Calculated properties

- TaNb2VIr4Ge4 [Pmm2]: Meep, on r²SCAN with the gap of HSE06 (remark: a lower bound) WGP extinction ratio at 365 nm 67.6 dB
- trigonal Al5 N5 Sc1 [P3m1]: r²SCAN, from the optical spectrum Drude plasma energy ħω_p 2.19 eV
- hexagonal BiTeCl (bismuth tellurochloride) [P63mc]: r²SCAN+rVV10 atomic volume 33.0 Å3/atom
- trigonal Mg6 O3 Sn1 [P-3m1]: r2SCAN meta-GGA net magnetization 0.00 μB/atom